Computed values

Crystal	Symmetry	System	Method	Remark	Density of states within about 0.4 eV of the Fermi level [states/eV per atom]	Net spin moment of the cell [μB]	Largest spin moment on one atom [μB]
C10CrTi8W	#12	neutral Ti monovacancy (site 2 of 4), cell size N_atoms = 40	DFT (PBEsol)	doubtful	0.335	0.066	1.087